Computed values

compound, symmetry, theory, main peak of electron energy loss by TDDFT [eV]
Ca4MnO5, "C2/m, no. 12", time-dependent LDA, 36.7
GeNb2O7, "C2/c, no. 15", time-dependent LDA, 25.1